Calculated properties

Sr2HfFeO6 (Fm-3m, no. 225) / SevenNet-l3i5 (machine-learned potential) / volume: 13 Å³/atom
BaSrHfPbO6 (Pmm2, no. 25) / DFT-PBE (remark: doubtful) / hole mass (harmonic mean over directions): 1.283 m_e